PBE+D3(BJ) predicts that a 2D slab of CuSnO2 (space group P4mm, tetragonal) (4 layers) has a mean nearest-neighbor separation of 2.029 Å, a height difference Δz between the highest and lowest atoms of 14.09 Å and a mean interlayer d-spacing of 4.188 Å.
DFT (PBEsol) gives the (10-10) RuIr surface (space group P-3m1, trigonal) (9.4 Å film) a mean nearest-neighbor separation of 2.605 Å, a film thickness (nucleus to nucleus) of 7.582 Å and a separation of the closest pair of atoms of 2.573 Å.
DFT (PBEsol) gives a (0001) film of TaGe2 (about 11 Å thick, with Al for the outermost Ge) a mean nearest-neighbor separation of 2.635 Å, a height difference Δz between the highest and lowest atoms of 9.299 Å and a minimum distance d_min from a substitution site to any atom in the rest of the slab of 2.716 Å.
DFT (PBE) gives the (11-20) surface of HfLiGa (space group P-6m2) (4.4 Å film) a mean nearest-neighbor separation of 2.915 Å, a film thickness (nucleus to nucleus) of 3.956 Å and a separation of the closest pair of atoms of 2.826 Å.
DFT (PBE) predicts that the (110) LaIr2As2 surface (space group P4/nmm, tetragonal) (6.5 Å film) has a mean nearest-neighbor separation of 2.600 Å, a film thickness (nucleus to nucleus) of 4.785 Å and a separation of the closest pair of atoms of 2.414 Å.
DFT (PBEsol) predicts that the (010) HfTiSi4 surface (space group Amm2, orthorhombic) (3.6 Å film) has a mean nearest-neighbor separation of 2.439 Å, a film thickness (nucleus to nucleus) of 2.801 Å and a separation of the closest pair of atoms of 2.361 Å.
DFT (PBE) gives the (10-10) CoAl2 surface (space group P-3m1, trigonal) (9.5 Å film) a mean nearest-neighbor separation of 2.525 Å, a film thickness (nucleus to nucleus) of 9.011 Å and a separation of the closest pair of atoms of 2.361 Å.
PBE+D3(BJ) gives a sheet of InS (space group P63/mmc) (2 layers) a mean nearest-neighbor separation of 2.529 Å, a height difference Δz between the highest and lowest atoms of 13.28 Å and a mean interlayer d-spacing of 8.106 Å.
DFT (PBEsol) predicts that the (100) AuBiTe4 surface (space group P2/m, monoclinic) (17.6 Å film) has a mean nearest-neighbor separation of 2.800 Å, a film thickness (nucleus to nucleus) of 15.62 Å and a separation of the closest pair of atoms of 2.695 Å.
r2SCAN meta-GGA predicts that the (100) CdHg4S5 surface (space group Imm2, orthorhombic) (8.3 Å film) has a mean nearest-neighbor separation of 2.487 Å, a film thickness (nucleus to nucleus) of 6.718 Å and a separation of the closest pair of atoms of 2.475 Å.
r2SCAN meta-GGA gives the (010) surface of LaTaO4 (space group P2/c) (5.7 Å film) a mean nearest-neighbor separation of 1.962 Å, a film thickness (nucleus to nucleus) of 4.585 Å and a separation of the closest pair of atoms of 1.827 Å.
PBE+D3(BJ) gives a 2D slab of TiSnS4 (space group P2/m, monoclinic) (2 layers) a mean nearest-neighbor separation of 2.464 Å, a height difference Δz between the highest and lowest atoms of 8.594 Å and a mean interlayer d-spacing of 5.667 Å.
DFT (PBEsol) predicts that the (11-20) NiAs-type platinum monobismuthide surface (8.7 Å film) has a mean nearest-neighbor separation of 2.742 Å, a film thickness (nucleus to nucleus) of 6.635 Å and a separation of the closest pair of atoms of 2.725 Å.
DFT (PBE) predicts that the (100) YTeF surface (space group P4/nmm, tetragonal) (10.1 Å film) has a mean nearest-neighbor separation of 2.599 Å, a film thickness (nucleus to nucleus) of 9.603 Å and a separation of the closest pair of atoms of 2.234 Å.
DFT (PBEsol) gives the (11-20) surface of Ga2Al3As3Sb2 (space group R3m) (8.3 Å film) a mean nearest-neighbor separation of 2.508 Å, a film thickness (nucleus to nucleus) of 7.332 Å and a separation of the closest pair of atoms of 2.431 Å.
DFT (PBEsol) gives the (110) CsK surface (space group P4/mmm, tetragonal) (12.2 Å film) a mean nearest-neighbor separation of 4.769 Å, a film thickness (nucleus to nucleus) of 8.310 Å and a separation of the closest pair of atoms of 4.707 Å.
r2SCAN+D3(BJ) gives a 2D slab of GaS (gallium monosulfide) (space group P-6m2, hexagonal) (4 layers) a mean nearest-neighbor separation of 2.326 Å, a height difference Δz between the highest and lowest atoms of 27.84 Å and a mean interlayer d-spacing of 7.754 Å.
DFT (PBEsol) predicts that the (11-20) surface of Ag2BrI (space group R3m) (8.9 Å film) has a mean nearest-neighbor separation of 2.664 Å, a film thickness (nucleus to nucleus) of 7.602 Å and a separation of the closest pair of atoms of 2.586 Å.
DFT (PBEsol) predicts that the (001) wolframite-type manganese(II) tungstate surface (10.0 Å film) has a mean nearest-neighbor separation of 1.862 Å, a film thickness (nucleus to nucleus) of 9.470 Å and a separation of the closest pair of atoms of 1.779 Å.
PBE+D3(BJ) gives a 2D slab of TaS2 (tantalum(IV) sulfide) (space group R-3m, rhombohedral) (5 layers) a mean nearest-neighbor separation of 2.468 Å, a height difference Δz between the highest and lowest atoms of 26.85 Å and a mean interlayer d-spacing of 5.937 Å.
DFT (PBEsol) gives the (11-20) GaAlP2 surface (space group R3m, rhombohedral) (3.9 Å film) a mean nearest-neighbor separation of 2.286 Å, a film thickness (nucleus to nucleus) of 2.348 Å and a separation of the closest pair of atoms of 2.279 Å.
DFT (PBEsol) predicts that a (001) thin film of CrB (chromium monoboride) (about 9 Å thick, with W for the outermost Cr) has a mean nearest-neighbor separation of 1.961 Å, a height difference Δz between the highest and lowest atoms of 7.397 Å and a minimum distance d_min from a substitution site to any atom in the rest of the slab of 2.185 Å.
DFT (PBEsol) gives the (100) surface of Si2CGe (space group P-4m2) (5.2 Å film) a mean nearest-neighbor separation of 2.066 Å, a film thickness (nucleus to nucleus) of 4.751 Å and a separation of the closest pair of atoms of 1.870 Å.
DFT (PBEsol) predicts that the (010) Ge4S2SeTe surface (space group Cm, monoclinic) (7.9 Å film) has a mean nearest-neighbor separation of 2.510 Å, a film thickness (nucleus to nucleus) of 6.403 Å and a separation of the closest pair of atoms of 2.382 Å.